Simulation summary

| Formula | Symmetry | Case | Functional | Remark | Result |
|---|---|---|---|---|---|
| triclinic AlLa<sub>4</sub>SbSeS | P-1 | - | vdW-DF2 | - | density of states within about 0.4 eV of the Fermi level 0.641 states/eV per atom |
| BaCu3S3 | R-3 | neutral Ba interstitial, 28-atom cell | optPBE-vdW | - | density of states within about 0.4 eV of the Fermi level 0.436 states/eV per atom |
| tetragonal Zn<sub>5</sub>CuNi<sub>2</sub> | I4/mmm | Pd<sub>Cu</sub> defect, 1 out of 4 | r2SCAN | - | density of states within about 0.4 eV of the Fermi level 0.390 states/eV per atom |
| tetragonal AgRhMg<sub>5</sub> | P4/mmm | neutral V<sub>Rh</sub> defect, 28-site supercell | r2SCAN | - | density of states within about 0.4 eV of the Fermi level 0.405 states/eV per atom |
| tetragonal FeMg<sub>2</sub>O<sub>4</sub> | I4<sub>1</sub>/amd | - | v2-sregTM | - | density of states within about 0.4 eV of the Fermi level 0.391 states/eV per atom; spin polarisation near the Fermi level 100 %; largest spin moment on one atom 3.287 μB |
| tetragonal GaCa<sub>4</sub>Sb | P4/mmm | neutral V<sub>Sb</sub> defect, 24-site supercell | PBEsol | - | density of states within about 0.4 eV of the Fermi level 0.503 states/eV per atom |
| monoclinic AlWO<sub>4</sub> | P2<sub>1</sub>/c | - | TM | - | density of states within about 0.4 eV of the Fermi level 0.464 states/eV per atom |
| Hf2PSe2 | R-3m | Zr substituting for Hf, 1 in 14 | HSE06+D3(BJ) | - | density of states within about 0.4 eV of the Fermi level 0.236 states/eV per atom |
| tetragonal Ag<sub>2</sub>BaBSe<sub>4</sub> | I-42m | C<sub>B</sub> defect, 1 out of 4 | rev-vdW-DF2 | - | density of states within about 0.4 eV of the Fermi level 0.317 states/eV per atom |
| orthorhombic InPd<sub>3</sub>Sr<sub>2</sub>Ge<sub>4</sub> | C222 | Al<sub>Ge</sub> defect (site 2 of 3), 1 out of 12 | LDA | - | density of states within about 0.4 eV of the Fermi level 0.429 states/eV per atom |
| Sr2Ir4SnSb3 | P-4m2 | neutral Sb-on-Ir antisite (site 3 of 3), 30-atom cell | optB88-vdW | - | density of states within about 0.4 eV of the Fermi level 0.557 states/eV per atom |
| monoclinic SnZn<sub>5</sub>Y<sub>6</sub> | C2/m | - | optB86b-vdW | - | density of states within about 0.4 eV of the Fermi level 0.776 states/eV per atom |
| tetragonal V<sub>3</sub>B<sub>2</sub> | P4/mbm | - | r2SCAN | - | density of states within about 0.4 eV of the Fermi level 0.362 states/eV per atom |
| cubic PdRuAs | F-43m | - | HSE06 | - | density of states within about 0.4 eV of the Fermi level 0.365 states/eV per atom |
| cubic InPd<sub>3</sub> | Pm-3m | - | LDA | - | density of states within about 0.4 eV of the Fermi level 0.783 states/eV per atom |
| tetragonal HgPd<sub>5</sub>As | P4/mmm | Co<sub>Pd</sub> defect (12-fold site), 1 out of 20 | r2SCAN | doubtful | density of states within about 0.4 eV of the Fermi level 0.364 states/eV per atom; spin polarisation near the Fermi level -6.61 % |
| tetragonal NiFe<sub>7</sub> | P4/mmm | Ru<sub>Fe</sub> defect (site 2 of 3), 1 out of 28 | r2SCAN | - | density of states within about 0.4 eV of the Fermi level 0.883 states/eV per atom; spin polarisation near the Fermi level -54.44 %; net spin moment of the cell 73.65 μB; largest spin moment on one atom 2.655 μB |
| 4H-RuBaO<sub>3</sub> | P6<sub>3</sub>/mmc | Ca<sub>Ba</sub> defect (site 1 of 2), 1 out of 8 | r2SCAN | - | density of states within about 0.4 eV of the Fermi level 0.593 states/eV per atom |
| cubic Co<sub>8</sub>Mn<sub>4</sub>VTa<sub>3</sub> | Pm-3m | - | PBEsol | - | density of states within about 0.4 eV of the Fermi level 0.793 states/eV per atom; spin polarisation near the Fermi level 20.67 %; shear modulus (Hill average) 91.19 GPa; Young's modulus (Hill average) 240.1 GPa; highest zone-centre vibration of the computed cell 280.4 cm⁻¹; largest spin moment on one atom 3.224 μB |
| cubic FeCo<sub>2</sub>Si | Fm-3m | In<sub>Co</sub> defect, 1 out of 16 | GAM | - | density of states within about 0.4 eV of the Fermi level 0.760 states/eV per atom; spin polarisation near the Fermi level -60.04 %; net spin moment of the cell 44.68 μB; largest spin moment on one atom 2.979 μB |
| orthorhombic AlCdCu<sub>2</sub>Te<sub>4</sub> | Fmm2 | - | LDA | - | density of states within about 0.4 eV of the Fermi level 0.505 states/eV per atom |
| γ′-Co<sub>3</sub>Ta | - | - | SOGGA11 | - | density of states within about 0.4 eV of the Fermi level 1.248 states/eV per atom |
| orthorhombic BiCu<sub>3</sub>Se<sub>4</sub> | Pmn2<sub>1</sub> | Zn<sub>Cu</sub> defect (site 1 of 2), 1 out of 12 | PBEsol | - | density of states within about 0.4 eV of the Fermi level 0.582 states/eV per atom |
| orthorhombic CuGe<sub>3</sub>As<sub>4</sub> | Pmn2<sub>1</sub> | - | vdW-DF2 | - | density of states within about 0.4 eV of the Fermi level 0.279 states/eV per atom |
| Ta4W3 | R-3m | Sc substituting for Ta (next to 5 Ta and 3 W), 1 in 16 | HSE06 | - | density of states within about 0.4 eV of the Fermi level 0.673 states/eV per atom |
| tetragonal Sn<sub>4</sub>PdPt | P4/mmm | neutral V<sub>Sn</sub> defect, 24-site supercell | rev-vdW-DF2 | - | density of states within about 0.4 eV of the Fermi level 0.402 states/eV per atom |
| trigonal V<sub>5</sub>Ba<sub>5</sub>O<sub>14</sub> | P-3m1 | Br<sub>O</sub> defect (2-fold site), 1 out of 14 | TM | doubtful | density of states within about 0.4 eV of the Fermi level 0.380 states/eV per atom; spin polarisation near the Fermi level 23.01 %; net spin moment of the cell 3.239 μB; largest spin moment on one atom 1.989 μB |
| rhombohedral Y<sub>8</sub>CN<sub>3</sub> | R-3m | neutral V<sub>C</sub> defect, 48-site supercell | optB88-vdW | - | density of states within about 0.4 eV of the Fermi level 0.855 states/eV per atom |
| Co4Ni2Cu | P3m1 | - | HSE06 | - | density of states within about 0.4 eV of the Fermi level 0.398 states/eV per atom; spin polarisation near the Fermi level -47.44 %; largest spin moment on one atom 2.125 μB |
| rhombohedral Cr<sub>4</sub>SbSe<sub>8</sub> | R-3m | - | r2SCAN | - | density of states within about 0.4 eV of the Fermi level 0.376 states/eV per atom; spin polarisation near the Fermi level 72.82 %; largest spin moment on one atom 3.234 μB |
| hexagonal Ti<sub>5</sub>Ge<sub>3</sub> | P6<sub>3</sub>/mcm | Pt<sub>Ti</sub> defect (8-fold site), 1 out of 20 | r2SCAN | - | density of states within about 0.4 eV of the Fermi level 0.717 states/eV per atom |
| WZn6 | Fm-3m | neutral W vacancy, 28-atom cell | SCAN+rVV10 | - | density of states within about 0.4 eV of the Fermi level 0.278 states/eV per atom |